Computed values

r2SCAN gives Be migration by the vacancy mechanism in Au in Fm-3m (on Au's site, paired with a vacancy of Au) (remark: this method missed its lab check on differences between solutes) an intrinsic diffusion activation energy (equilibrium vacancies) of 0.45 eV and a diffusion activation energy at constant vacancy concentration of 0.02 eV. r2SCAN gives an O atom (bonded to 1 In and 2 Ga; to 2 In and 2 Ga without the defect; 2.83 Å from the defect) at an O vacancy (charge +2; the missing O was bonded to 2 In and 1 Ga; nearest metals Ga at 2.6 Å, In at 2.6 Å, In at 2.8 Å, In at 3.2 Å and In at 3.4 Å) in non-crystalline In-Ga oxide of metal composition In:Ga = 2:1 (remark: such values missed their lab check; a learned potential made the glass; includes a lasting rearrangement of the glass) a ¹⁷O quadrupolar coupling constant C_Q of 5.49 MHz and an electric-field-gradient (EFG) asymmetry η of 0.42. LDA predicts that cation-anion co-doped m-Hf₀.₅Zr₀.₅O₂ (P21/c), Y on 12.5% of cation sites, F on 6.25% of anion sites (zero pressure, one Hf₁₄Zr₁₄Y₄O₆₀F₄ SQS) (remark: not checked against measurements) has a smallest pseudocubic lattice constant of 5.127 Å, an intermediate pseudocubic lattice parameter of 5.178 Å and a largest of the three pseudocubic cell lengths of 5.273 Å. HSE06 gives Hg_C in cubic diamond (C) (charge 0, spin 1, about C2v symmetry, nucleus: C with 4 C at 1.52 to 1.55 Å, 2.28 Å from the atom with the most spin, mean of 6 alike) a carbon-13 contact hyperfine coupling of 16.3 MHz, a ¹³C anisotropic hyperfine parameter b (A∥ = a + 2b) of 2.26 MHz, an atomic spin population (Voronoi partitioning) of 0.034 electrons, a s-projected spin magnetization within the atom's PAW sphere of 0.005 electrons and a net p-electron spin within the atom's projector augmented-wave sphere of 0.021 electrons. optB88-vdW//rev-vdW-DF2 gives the splitting of adsorbed CH₃CCHC into adsorbed CH₂CCHC and one hydrogen adatom on the silicon-terminated (210) face of HfSi (axis lengths b < c < a) (remark: the same calculation in rev-vdW-DF2 missed its lab check) a barrier height from the adsorbed reactant to the transition state of 0.94 eV. r²SCAN+rVV10 gives the band of the symmetric Si-C stretch of CH3 bonded to Si (one mode per cell) at the reacting site after the step O-H* + SiMe3(NMe2) → O-SiMe3* + HNMe2 on OH/H-terminated GaAs(110) (one OH on each surface Ga, one H on each surface As) (computational cell 1.4 nm² in area) (remark: the product may have lower forms) a harm. freq. of 628 cm^-1 and a harmonic vibrational frequency upon H-to-D isotopic substitution of 547 cm^-1. HSE06 on r²SCAN geometries gives an O atom (bonded to 4 Zn; 3.78 Å from the defect) at an O vacancy holding one H (charge +1; as H on metal; the missing O was bonded to 2 In and 2 Zn; nearest metals Zn at 1.9 Å, In at 2.2 Å, In at 2.4 Å, Zn at 2.7 Å and Zn at 3.6 Å) in non-crystalline In-Zn oxide of metal composition In:Zn = 1:5 (remark: such values missed their lab check; a learned potential made the glass) a ¹⁷O quadrupolar coupling constant C_Q of 2.82 MHz. r2SCAN predicts that an O atom (bonded to 3 Ga; 2.89 Å from the defect) at an O vacancy (charge 0; the missing O was bonded to 3 Ga; nearest metals Ga at 1.4 Å, Ga at 1.6 Å, Ga at 2.6 Å, Ga at 3.3 Å and Ga at 3.3 Å) in amorphous Ga-Zn oxide (Ga:Zn = 5:1) (remark: such values missed their lab check; a learned potential made the glass; includes a lasting rearrangement of the glass) has a ¹⁷O quadrupolar coupling constant C_Q of 6.12 MHz and an electric-field-gradient (EFG) asymmetry η of 0.26. HSE06 predicts that the O interstitial near the SiO₂/4H-SiC(112̄0) interface (within amorphous SiO₂, 0.0 Å off interface 1, attached to 3 Si in charge state q = +2, to 2 Si in charge state q = -2) (remark: one site in one model; the defect moves or rebonds away from this site; its depth differs with its charge) has a net spin moment, q = +2 of 0.00 μB, a distance from the O atom to its nearest bonded neighbor, Si, in the +2 charge state of 1.746 Å and an IAO partial charge on O (charge state +2) of -0.80 e. r2SCAN predicts that CaO in Fm-3m (in shear on (110) along [1-10], other stresses relaxed) (remark: past the first instability in r2SCAN) has an E_strain at shear strain γ = 14% of 64.8 meV/atom, an E_strain at shear strain γ = 17.5% of 95.9 meV/atom, an E_strain at shear strain γ = 21% of 129.9 meV/atom, an E_strain at shear strain γ = 24.5% of 165.4 meV/atom, an E_strain at shear strain γ = 28% of 200.9 meV/atom and an E_strain at shear strain γ = 31.5% of 235.7 meV/atom. TASK on r²SCAN geometries gives Pmc2₁ MgZnO₂ with an Ce-for-Zn substitution level of 3.12% (6.6×10²⁰ cm⁻³) (neutral dopants arranged periodically in an ordered alloy, fixed undoped r2SCAN cell, without spin-orbit interaction) (remark: not checked against measurements) a total moment μ_tot per dopant of 1.03 μB, a local spin moment m_Ce of 0.96 μB and a contribution of Ce's neighbours to the magnetic moment of -0.05 μB. PBEsol on HSE06 geometries gives N on O's site next to N on O's site in MgO in Fm-3m (charge +3, spin 1/2, about C2v symmetry, nucleus: N with 1 N at 1.19 Å and 6 Mg at 2.17 to 2.54 Å, part of the defect and with the most spin) a ¹⁴N isotropic hyperfine coupling constant of 2.38 MHz, a nitrogen-14 anisotropic hyperfine parameter (A∥ − a)/2 of 23.6 MHz, a quadrupolar coupling constant CQ for nitrogen-14 of 3.28 MHz and an atomic spin population (Voronoi partitioning) of 0.423 electrons. HSE06 on r²SCAN geometries gives interstitial Na at the Te core of the Frank partial of interstitial type in CdTe in F-43m (Burgers vector 1/3⟨111⟩, line along ⟨110⟩, fault plane (111), lowest core structure found, one defect per 18.5 Å of line) (remark: not checked against measurements; includes the potential of a charged line, which depends on the cell) a core-site defect level (+1/-1) above bulk Ev of 1.00 eV. r2SCAN gives an O atom (bonded to 1 Ga and 2 Zn; 2.69 Å from the defect) at an O vacancy holding one H (charge -1; as H on metal; the missing O was bonded to 2 Ga and 1 Zn; nearest metals Ga at 1.5 Å, Ga at 1.7 Å, Zn at 2.1 Å, Zn at 3.2 Å and Zn at 3.4 Å) in amorphous mixed oxide of indium, gallium and zinc in the atomic proportions 1:1:2 (remark: not checked against measurements; a learned potential made the glass; metals trap two of the electrons, and in HSE06 such forms are almost never as stable as charge +1; without the cell's charged background, about 0.2 eV higher per unit of positive charge; with the core hole its sign may differ) an O 1s XPS binding energy shift (initial-state approximation) referenced to the mean of all O sites in the defect-free film of -0.73 eV and an initial-state O 1s core-level binding energy shift relative to the same atom in the defect-free structure of -0.01 eV. r2SCAN gives C_Si–Al_Si in low quartz (SiO₂) (most favourable atomic arrangement for each defect charge) (remark: not checked against measurements) a lowest diagonal component of the elastic dipole tensor in its principal axes, for charge state -1 and a Fermi level at the valence band edge (positive if it swells the crystal) of -6.6 eV, a P2 (principal elastic dipole components ordered P1 ≤ P2 ≤ P3, positive = expansive), q = -1, EF = E_VBM of -4.8 eV and a P1 in the -1 charge state for EF = Ev (elastic dipole principal values ordered P1 ≥ P2 ≥ P3, positive for dilatation of the crystal) of 0.4 eV. TASK on r²SCAN geometries predicts that Zn2SnO4 (P4122) with Zr on 6.25% of the Zn sites (1.5×10²¹ cm⁻³) (periodic array of neutral dopants, site beside 6 O, at the undoped r2SCAN lattice, site symmetry 2, no spin-orbit coupling) (remark: not checked against measurements; another form is close in energy, and other methods may prefer it) has an average energy of the lowest Zr d-like level in the conduction band referenced to the VBM of 4.88 eV, an onset of the lowest Zr d-derived states in the conduction band above the valence band maximum of 4.52 eV, a lowest CB-resonant Zr d band top above the valence-band top of 4.99 eV, an occupation of the lowest Zr d level in the conduction band of 1 % and a Zr weight of the lowest Zr d level in the conduction band of 50 %. transition-state theory on rev-vdW-DF2 on r²SCAN+rVV10 geometries gives one Br atom on a suspended h-BN monolayer with a B-centred tetravacancy (the B and its three nearest neighbours removed) (remark: not checked against measurements; bonds of the sheet break open; rough, by a factor of ten or more; no tunnelling) a log10 of the hopping rate in 1/s over the barrier through the sheet, from the landing position at 25 °C of -14.7 and a log10 of the hopping rate in 1/s over the barrier through the sheet, from the landing position at 400 °C of 0.0. r²SCAN+rVV10 gives a Si atom (in C2H6ClSi; bonded to 2 C and Cl, and to O of the surface) of reacted SiMe2Cl2 (split into C2H6ClSi (on O) and Cl (on Hf)) on am-HfO₂ with a surface OH concentration of 6.7 per nm² (coverage 0.84 × 10¹⁴ cm⁻²) (remark: one small patch, and a learned potential made the glass; other products may be lower) a silicon–carbon bond length of 1.85 Å, a silicon–chlorine bond length of 2.12 Å, a Si–O bond length to the surface of 1.63 Å and a height above the topmost non-hydrogen atom of the adsorbate-free surface of 1.6 Å. rev-vdW-DF2 predicts that the band of the bend of NH bonded to three Ga (2 modes per cell) at the reacting site after the step N-H* + SiMe3(NMe2) → N-SiMe3* + HNMe2 on NH₂/H-terminated GaN(101̄0) (one NH₂ on each surface Ga, one H on each surface N) (computational cell 1.0 nm² in area) (remark: the product may have lower forms) has an intensity-weighted band centre (harmonic) of 946 cm^-1. harmonic transition-state theory on optB88-vdW//rev-vdW-DF2 predicts that C–SiI₃ bond scission in cyclo[CH(SiI₃)CHCHCHCH]* giving (Cp)* + SiI₃* on Ni/Si-terminated NiSi(010) (lattice axes b < a < c) (remark: the same calculation in rev-vdW-DF2 missed its lab check on barriers; an adsorbate has partly split) has a log10 kb (s⁻¹ per site, unit coverages) at 300 °C of -4.5. ωB97X-D3(BJ) gives the product complex of the gas-phase ligand exchange NbF5 + Ga(CH3)3 → Nb(CH3)F4 + Ga(CH3)2F (singlet) a separation of the gallium and fluorine atoms between which the reaction forms a bond of 1.97 Å and a Mayer bond order (MBO) of the Ga–F bond created during the reaction of 0.40. r²SCAN + a Boltzmann size-effect model gives monoclinic CoGe ((001)-oriented single crystal, current in the (001) plane at 90° to [010], completely diffuse boundary scattering at the surfaces) (remark: not checked against measurements; its bulk resistivity comes from a calculation that missed its lab check) a 295 K resistivity of a 5 nm-thick film of 71.9 μΩ·cm, a 295 K resistivity of a 10 nm-thick film of 60.3 μΩ·cm and a 295 K resistivity of a 20 nm-thick film of 54.6 μΩ·cm. r²SCAN+rVV10 predicts that the reaction La-O + NH3 → La-NH2 + H-O of one molecule with one La-O bond in non-crystalline La₂O₃ (at one 3.6 Å bond picked for a low transition state and for a low product, with the attacked La bonded to 6 O, and the leaving O to 4 La at angles of 75°, 89°, 133° and 148° to the bond, before the molecule comes) (remark: a learned potential made the glass) has a Bader effective charge of the La being attacked of 2.09 e and an AIM charge on the departing oxygen atom of -1.40 e. binary-encounter-Bethe (BEB) theory on G0W0 levels//ωB97X-D3(BJ) predicts that gaseous YF2 (name: yttrium difluoride) (remark: not checked against measurements) has a total ionization cross section at an incident electron energy of 50 eV of 6.56 Å², a total ionization cross section at an incident electron energy of 70 eV of 7.06 Å², a total ionization cross section at an incident electron energy of 100 eV of 7.09 Å², a total ionization cross section at an incident electron energy of 200 eV of 6.02 Å², a total ionization cross section at an incident electron energy of 500 eV of 3.78 Å² and a total ionization cross section at an incident electron energy of 1000 eV of 2.36 Å². TASK on r²SCAN geometries predicts that cubic ZnS (F-43m) with Al on 3.12% of the Zn sites (8.0×10²⁰ cm⁻³) (periodic array of neutral dopants, at the undoped r2SCAN lattice, no spin-orbit coupling) (remark: not checked against measurements; the Fermi level is uncertain; the sampled k-points may miss some valleys) has a Fermi level position with respect to the conduction band edge (EF − Ec) of 0.857 eV. r2SCAN predicts that a vanadium dopant on an Al site in Ru₂Al₃ intermetallic in I4/mmm, tetragonal (lowest-energy inequivalent site) has a Bader charge on V of 1.20 e, a V magnetic moment of 0 μB, a defect relaxation volume of -0.3 Å^3, a shortest V-Ru interatomic distance of 2.63 Å and a shortest V-Al interatomic distance of 2.80 Å. rev-vdW-DF2//r²SCAN+rVV10 predicts that the etch step (*Si)3SiH + Br(g) → (*Si)3Si• + HBr(g) (Br• taking H) on H/Si(111) at a coverage of one H on every top-layer Si atom (simulation box with 1.15 nm² in-plane area) (remark: not checked against measurements; the product is barely a minimum; without the halogen atom's spin-orbit coupling) has an E(adsorbed products) − E(separated reactants) of -0.87 eV. r2SCAN predicts that an additional C atom in a-WN (one model cell, minimum-energy site, neighbouring W atoms at 2.05, 2.07, 2.09, 2.16 and 2.22 Å) (remark: a most stable site has a host atom moved to another place, and a lower one may have been missed; a learned potential made the glass) has a C Bader charge of -1.53 e, an approx. partial volume V_C of 3.8 Å^3 and a greatest distance moved by a host atom (one of the nitrogen atoms) of 2.93 Å. HSE06-D3(BJ)//r²SCAN+rVV10 gives the reaction Hf* + F* + SiH4(g) → HfH* + SiH3F(g) at a top Hf atom (originally bonded to 6 F) on non-crystalline HfOF₂ (periodic surface cell, 1.39 nm² in area) (remark: not checked against measurements; one site of one small amorphous model) a reaction energy of the ligand's uptake of 0.98 eV. r2SCAN predicts that an O atom (bonded to 2 Ga and 1 Zn at 1.85 to 1.97 Å) in amorphous mixed oxide of indium, gallium and zinc in the atomic proportions 1:4:1 (pristine structure from quench run 6) (remark: such values missed their lab check; a learned potential made the glass) has a ¹⁷O quadrupolar coupling constant C_Q of 4.90 MHz and an electric-field-gradient (EFG) asymmetry η of 0.25. harmonic transition-state theory on optB88-vdW//rev-vdW-DF2 predicts that the reaction Rh(CH2CHCHCH2)(Cp)* + H* → Rh(CH2CHCHCH2)* + CpH* on Rh(100) (remark: the same calculation in rev-vdW-DF2 missed its lab check on barriers; the saddle is only one stage's, and another may be higher; DFT didn't follow the whole path) has a log10 kb (s⁻¹ per site, unit coverages) at 300 °C of 4.7. HSE06 gives Pd on Zr's site in monoclinic ZrO2 in P21/c (net spin 2 μB at charge +2 and 1 μB at charge +1, in a metastable form at charge +1) (remark: the same atoms are lower as another defect) a total mass-weighted distortion ΔQ (+2/+1) of 2.62 amu^½ Å and a largest shift in atomic position between the relaxed +2 and +1 charge states of 0.17 Å.